{"compound": "VSeTe", "space_group": "C2/m", "method": "DFT-PBEsol", "average V-site bond length (6 nearest neighbors) [angstrom]": 2.565}
{"compound": "V4Se3S5", "space_group": "Cm", "method": "rVV10", "average V-site bond length (6 nearest neighbors) [angstrom]": 2.429}